Computed values

Task: estimate the r²SCAN result for Ti₅ON₄ in I4/m.
Answer: shear modulus 179 GPa and Young's modulus 442 GPa

Q: What does r2SCAN+rVV10 give for LiBeP in P4/nmm?
A: The shear modulus is 47 GPa and the Young's modulus is 114 GPa.

Task: estimate the r2SCAN+U result for MgCrP2O7 in C2.
Answer: shear modulus 64 GPa and Young's modulus 163 GPa

In experiments on Bi2O3 (β (tetragonal)), the Young's modulus is 90 GPa (490 nm film on fused quartz, (021) oriented, nanoindentation).
Q: What does r2SCAN+rVV10 give for Bi₂O₃ (bismuth oxide) in C2/c?
A: The shear modulus is 28 GPa and the Young's modulus is 68 GPa.

Q: What does r2SCAN+rVV10 give for Y₄BiMgSe₄ in I4/m?
A: The shear modulus is 39 GPa and the Young's modulus is 100 GPa.

Task: estimate the r²SCAN result for Li₂Ca₃N₆ in P6₃/mcm.
Answer: shear modulus 43 GPa and Young's modulus 108 GPa

Q: What does PBEsol give for Ru₆Ag₆ZnAlGe₂Si₂ in P4mm?
A: The shear modulus is 71 GPa and the Young's modulus is 188 GPa.

Experimentally, GeS2 (amorphous) has a shear modulus of 8.9 GPa and a Young's modulus of 20 GPa.
Task: estimate the r2SCAN+rVV10 result for beta-GeS2 in P21/c.
Answer: shear modulus 11 GPa and Young's modulus 27 GPa

Q: What does r²SCAN give for Mn₃CoB₄ in Pm?
A: The shear modulus is 176 GPa and the Young's modulus is 430 GPa.

Task: estimate the r²SCAN result for Ag₂Zn₂ThSiO₄(AsO₄)₂ in I4₁/acd.
Answer: shear modulus 47 GPa and Young's modulus 125 GPa

When ThB4 (P4/mbm) is measured, the Young's modulus is 148 GPa (ThB4 type).
Q: What does r²SCAN give for ThB₄ (thorium tetraboride) in P4/mbm?
A: The shear modulus is 187 GPa and the Young's modulus is 430 GPa.

Q: What does r2SCAN+rVV10 give for CsDySb₂Se₅ in Pnma?
A: The shear modulus is 16 GPa and the Young's modulus is 42 GPa.